Computed values

pyrochlore Mn2Tm2O7 by r2SCAN meta-GGA -> bulk elastic modulus 223 GPa
orthorhombic InAgTi4 (space group Cmmm) by r2SCAN meta-GGA -> bulk elastic modulus 109 GPa
wurtzite-kesterite ZnAg2SiS4 by r2SCAN meta-GGA -> bulk elastic modulus 67 GPa
orthorhombic Gd4NaS5 (space group Immm) by r2SCAN meta-GGA -> bulk elastic modulus 78 GPa
monoclinic MnNa2O3 (space group C2/m) by r2SCAN+rVV10 -> bulk elastic modulus 120 GPa
PbMnO(BO3) (space group Pnma) by r2SCAN+U -> bulk elastic modulus 65 GPa
Au12TlSn6 (space group R-3) by r2SCAN+rVV10 -> bulk elastic modulus 85 GPa
Mn3(AsO4)2 (space group I-4) by r2SCAN+U -> bulk elastic modulus 111 GPa
hexagonal BaBi2O7B2 (space group P6_3/m) by r2SCAN+rVV10 -> bulk elastic modulus 69 GPa
orthorhombic AlLa3Si2 (space group Pnma) by r2SCAN+rVV10 -> bulk elastic modulus 53 GPa
cubic TaNaN2 (space group Fd-3m) by r2SCAN meta-GGA -> bulk elastic modulus 183 GPa
orthorhombic Al5Cu5Sc2 (space group Pmmm) by r2SCAN meta-GGA -> bulk elastic modulus 116 GPa
PbGeTeO6 (space group P312) by r2SCAN meta-GGA -> bulk elastic modulus 116 GPa
trigonal HgSbP (space group P3m1) by r2SCAN+rVV10 -> bulk elastic modulus 38 GPa
monoclinic Sn4Nd2Sr3 (space group P2_1/c) by r2SCAN meta-GGA -> bulk elastic modulus 35 GPa
pyrochlore Mn2Lu2O7 by r2SCAN meta-GGA -> bulk elastic modulus 221 GPa